- Ba2 Co1 In1 O5 (space group Imma), element: O: r2SCAN+U average binding energy of interstitial O -0.17 eV/atom, volume expansion upon O insertion -0.2 %, number of O atoms inserted per formula unit 0.5